DFT results

compound, space group, method, formation energy [eV per atom]
Pd₇Al₃, "C2/m, monoclinic", DFT (PBEsol), -0.77